[r2SCAN+U] LiMgZnCoMn₂O₈ [Cmc2₁, no. 36]: (V_filled − V_empty)/V_empty for Li insertion = 3.3 %, average voltage for full Li extraction = 4.09 V, average binding energy per Li atom = 4.09 eV, energy above competing phases after complete Li removal = 39 meV/atom, maximum strain on full Li extraction = 2.6 %